Q: What does LDA give for NiAuSn$_3$ (P2$_1$/c)?
A: The calculated VBM–CBM gap is 0.00 eV.

Task: estimate the PBEsol+D3(BJ) result for CuBSSe (Cc).
Answer: electron effective mass 0.41 m0

Task: estimate the HSE06 result for CaP$_4$ (P2$_1$/c).
Answer: electron effective mass 0.70 m0

Task: estimate the WC result for a slab cut parallel to the (010) plane of VHf$_3$NbC$_5$ (approximately 9 Å thick, indexed in the ordered unit cell, with W on the outermost Nb sites).
Answer: work function φ 3.63 eV

Q: What does rVV10 give for a neutral Se-on-W antisite (site 1 of 3) in W3ReS4Se4 (Pmm2) (24-atom cell)?
A: The DOS within ~0.4 eV of E$_F$ is 0.443 states/eV per atom, the total spin moment m$_s$ of the cell is 0.000 μ_B and the largest local spin magnetic moment μ$_{spin}$ is 0.000 μ_B.

Task: estimate the r2SCAN result for a neutral Nb vacancy in Nb3Ru (Pm-3n) (32-atom cell).
Answer: mean outward relaxation of the nearest neighbours around the defect -0.036 Å and maximum host-atom displacement 0.314 Å

Q: What does r2SCAN give for Hf substituting for Ca (site 2 of 2) in CaPd3Si2 (Imm2) (1 in 6)?
A: The DOS within ~0.4 eV of E$_F$ is 0.391 states/eV per atom.

Task: estimate the PBEsol result for a (101) film of Co2PtNi2Al5 (about 8 Å thick (on the ordered crystal's own axes), with Fe for the outermost Al).
Answer: DOS within ~0.2 eV of E$_F$ 0.746 states/eV per atom, spin polarization P close to the Fermi level -27.43 % and largest local spin magnetic moment μ$_{spin}$ 3.015 μ_B

Task: estimate the HSE06 result for Al$_5$InPAs$_5$ (R3).
Answer: calculated VBM–CBM gap 2.31 eV

Task: estimate the HSE12 result for a $\mathrm{N_{C}}$ center (site 4 of 5) in ordered Ta$_{0.75}$Nb$_{0.25}$C (R-3m) (doped with 4.17% nitrogen).
Answer: DOS within ~0.4 eV of E$_F$ 0.251 states/eV per atom

Q: What does HSE06 give for a slab cut parallel to the (001) plane of Y$_5$Ir$_2$ (~7 Å thick, outermost Ir replaced by Cu)?
A: The work function φ is 3.15 eV.

Q: What does r2SCAN+D4 give for P substituting for N (next to 1 Al and 3 Ga) in InGa3Al2N6 (P31m) (1 in 18) (remark: doubtful: it includes the strain energy of another functional's geometry)?
A: The substitution energy E$_{sub}$ is 2.51 eV.